DFT-PBEsol gives the band of the Si-O stretch of OH bonded to Hf and Si (one mode per cell) at the reacting site before the step O-H* + (O)2HfCl2* → (O)3HfCl* + HCl (earlier: HfCl4 binds at O-H and loses Cl as HCl, then the grafted group loses Cl as HCl to another O-H) on a-SiO2 surface at a coverage of 4.1 OH/nm² (lateral cell size 1.5 nm²) (remark: not checked against measurements; one small patch, and a learned potential made the glass; rough, from few k-points) an integrated IR absorption intensity per cell, summed over both in-plane polarisations of 350 km/mol.